At the r2SCAN meta-GGA level, La2Ag3GaAl4 [P-4m2] shows a states at the Fermi level per eV per atom of its element (La 5d) of 0.80, a states at the Fermi level per eV per atom of its element (La 4f) of 0.075, a states at the Fermi level per eV per atom of its element (Ag 4d) of 0.064, a states at the Fermi level per eV per atom of its element (Ga 4s) of 0.035, a states at the Fermi level per eV per atom of its element (Ga 4p) of 0.21 and a states at the Fermi level per eV per atom of its element (Al 3p) of 0.33.
According to r2SCAN meta-GGA, Ca<sub>2</sub>Fe<sub>12</sub>P<sub>7</sub> [Pm] has a states at the Fermi level per eV per atom of its element (Ca 3d) of 0.13, a states at the Fermi level per eV per atom of its element (Fe 3d) of 0.52 and a states at the Fermi level per eV per atom of its element (P 3p) of 0.10.
At the r2SCAN meta-GGA level, YPd<sub>12</sub>Bi<sub>3</sub> [P4/mmm] shows a states at the Fermi level per eV per atom of its element (Y 4d) of 0.22, a states at the Fermi level per eV per atom of its element (Pd 4d) of 0.36, a states at the Fermi level per eV per atom of its element (Bi 6s) of 0.043 and a states at the Fermi level per eV per atom of its element (Bi 6p) of 0.81.
According to r2SCAN meta-GGA, Y<sub>3</sub>Rh<sub>8</sub>Pt [R-3m] has a states at the Fermi level per eV per atom of its element (Y 4d) of 0.29, a states at the Fermi level per eV per atom of its element (Rh 4d) of 0.84 and a states at the Fermi level per eV per atom of its element (Pt 5d) of 0.42.
According to r2SCAN meta-GGA, BaCa<sub>4</sub>Ge<sub>3</sub> [P4/mmm] has a states at the Fermi level per eV per atom of its element (Ba 5d) of 0.19, a states at the Fermi level per eV per atom of its element (Ca 3d) of 0.30, a states at the Fermi level per eV per atom of its element (Ge 4s) of 0.015 and a states at the Fermi level per eV per atom of its element (Ge 4p) of 0.38.
At the r2SCAN meta-GGA level, CuAu<sub>2</sub>Te<sub>4</sub> [C2/m] shows a states at the Fermi level per eV per atom of its element (Cu 3d) of 0.15, a states at the Fermi level per eV per atom of its element (Au 5d) of 0.19, a states at the Fermi level per eV per atom of its element (Te 5s) of 0.021 and a states at the Fermi level per eV per atom of its element (Te 5p) of 0.59.
According to r2SCAN meta-GGA, Li<sub>4</sub>AgGaAl<sub>2</sub> [P-4m2] has a states at the Fermi level per eV per atom of its element (Ag 4d) of 0.042, a states at the Fermi level per eV per atom of its element (Ga 4s) of 0.033, a states at the Fermi level per eV per atom of its element (Ga 4p) of 0.22 and a states at the Fermi level per eV per atom of its element (Al 3p) of 0.49.
According to r2SCAN meta-GGA, Sc<sub>2</sub>PtSb [Amm2] has a states at the Fermi level per eV per atom of its element (Sc 3d) of 0.52, a states at the Fermi level per eV per atom of its element (Pt 5d) of 0.11, a states at the Fermi level per eV per atom of its element (Sb 5s) of 0.004 and a states at the Fermi level per eV per atom of its element (Sb 5p) of 0.054.
At the r2SCAN+rVV10 level, BiGeTe3 [C2/m] shows a states at the Fermi level per eV per atom of its element (Bi 6s) of 0.006, a states at the Fermi level per eV per atom of its element (Bi 6p) of 0.019, a states at the Fermi level per eV per atom of its element (Ge 4s) of 0.030, a states at the Fermi level per eV per atom of its element (Ge 4p) of 0.015, a states at the Fermi level per eV per atom of its element (Te 5s) of 0.002 and a states at the Fermi level per eV per atom of its element (Te 5p) of 0.059.
According to r2SCAN meta-GGA, La<sub>2</sub>YFe<sub>9</sub> [R-3m] has a states at the Fermi level per eV per atom of its element (La 5d) of 0.56, a states at the Fermi level per eV per atom of its element (La 4f) of 0.091, a states at the Fermi level per eV per atom of its element (Y 4d) of 0.48 and a states at the Fermi level per eV per atom of its element (Fe 3d) of 0.61.
According to r2SCAN meta-GGA, Li5Sr2Ag5 [Pmmm] has a states at the Fermi level per eV per atom of its element (Sr 4d) of 0.66 and a states at the Fermi level per eV per atom of its element (Ag 4d) of 0.026.
According to r2SCAN meta-GGA, Na2Li5Sn4 [R-3m] has a states at the Fermi level per eV per atom of its element (Sn 5s) of 0.048 and a states at the Fermi level per eV per atom of its element (Sn 5p) of 0.43.
At the r2SCAN meta-GGA level, SrRhPdGa<sub>2</sub> [P4/nmm] shows a states at the Fermi level per eV per atom of its element (Sr 4d) of 0.36, a states at the Fermi level per eV per atom of its element (Rh 4d) of 0.48, a states at the Fermi level per eV per atom of its element (Pd 4d) of 0.29, a states at the Fermi level per eV per atom of its element (Ga 4s) of 0.064 and a states at the Fermi level per eV per atom of its element (Ga 4p) of 0.51.
At the r2SCAN meta-GGA level, Zr<sub>3</sub>MnRu<sub>4</sub> [P4/mmm] shows a states at the Fermi level per eV per atom of its element (Zr 4d) of 0.27, a states at the Fermi level per eV per atom of its element (Mn 3d) of 0.29 and a states at the Fermi level per eV per atom of its element (Ru 4d) of 0.36.
At the r2SCAN meta-GGA level, SrCo<sub>2</sub>Ga<sub>2</sub>B [P4/mmm] shows a states at the Fermi level per eV per atom of its element (Sr 4d) of 0.18, a states at the Fermi level per eV per atom of its element (Co 3d) of 0.53, a states at the Fermi level per eV per atom of its element (Ga 4s) of 0.017, a states at the Fermi level per eV per atom of its element (Ga 4p) of 0.22 and a states at the Fermi level per eV per atom of its element (B 2p) of 0.15.
According to r2SCAN meta-GGA, Pd<sub>4</sub>Pt<sub>4</sub>Al [I4/mmm] has a states at the Fermi level per eV per atom of its element (Pd 4d) of 1.04, a states at the Fermi level per eV per atom of its element (Pt 5d) of 1.22 and a states at the Fermi level per eV per atom of its element (Al 3p) of 0.15.
According to r2SCAN meta-GGA, full-Heusler Co<sub>2</sub>HfSi has a states at the Fermi level per eV per atom of its element (Co 3d) of 0.15, a states at the Fermi level per eV per atom of its element (Hf 5d) of 0.23 and a states at the Fermi level per eV per atom of its element (Si 3p) of 0.098.
According to r2SCAN+rVV10, Sr8Sb5Te [I-4] has a states at the Fermi level per eV per atom of its element (Sr 4d) of 0.21, a states at the Fermi level per eV per atom of its element (Sb 5s) of 0.004, a states at the Fermi level per eV per atom of its element (Sb 5p) of 1.06, a states at the Fermi level per eV per atom of its element (Te 5s) of 0.004 and a states at the Fermi level per eV per atom of its element (Te 5p) of 0.12.
At the r2SCAN meta-GGA level, Ba<sub>2</sub>SrB<sub>18</sub> [P4/mmm] shows a states at the Fermi level per eV per atom of its element (Ba 5d) of 0.018, a states at the Fermi level per eV per atom of its element (Sr 4d) of 0.013 and a states at the Fermi level per eV per atom of its element (B 2p) of 0.008.
According to r2SCAN meta-GGA, WRh<sub>2</sub>Zn [P4/mmm] has a states at the Fermi level per eV per atom of its element (W 5d) of 0.73, a states at the Fermi level per eV per atom of its element (Rh 4d) of 0.45 and a states at the Fermi level per eV per atom of its element (Zn 3d) of 0.015.
According to r2SCAN meta-GGA, BaCa<sub>2</sub>Ag<sub>6</sub> [P6/mmm] has a states at the Fermi level per eV per atom of its element (Ba 5d) of 0.61, a states at the Fermi level per eV per atom of its element (Ca 3d) of 0.39 and a states at the Fermi level per eV per atom of its element (Ag 4d) of 0.027.
At the r2SCAN meta-GGA level, CaPd<sub>3</sub>Al [Cm] shows a states at the Fermi level per eV per atom of its element (Ca 3d) of 0.17, a states at the Fermi level per eV per atom of its element (Pd 4d) of 0.13 and a states at the Fermi level per eV per atom of its element (Al 3p) of 0.38.
According to r2SCAN meta-GGA, YCu<sub>2</sub>As<sub>2</sub>O<sub>4</sub>Te<sub>2</sub> [C2/m] has a states at the Fermi level per eV per atom of its element (Y 4d) of 0.007, a states at the Fermi level per eV per atom of its element (Cu 3d) of 0.25, a states at the Fermi level per eV per atom of its element (As 4s) of 0.011, a states at the Fermi level per eV per atom of its element (As 4p) of 0.064, a states at the Fermi level per eV per atom of its element (O 2p) of 0.017 and a states at the Fermi level per eV per atom of its element (Te 5s) of 0.012.
According to r2SCAN meta-GGA, YbP<sub>5</sub> [P2<sub>1</sub>] has a states at the Fermi level per eV per atom of its element (Yb 5d) of 0.12, a states at the Fermi level per eV per atom of its element (Yb 4f) of 1.69 and a states at the Fermi level per eV per atom of its element (P 3p) of 0.12.